β-Ga2O3 [C2/m], Fe on Ga's site next to Zn on Ga's site, charge +1, spin 3/2, on the Ga site with 4 O at a mean 1.84 Å and the Ga site with 6 O at a mean 2.00 Å, about C1 symmetry
functional: r²SCAN on HSE06 geometries
remark: the ground state is unsure
total spin population on the Fe atoms: 2.40 electrons
total spin population on the Ga atoms: 0.03 electrons
total spin population on the O atoms: 0.56 electrons
total spin population on the Zn atoms: 0.02 electrons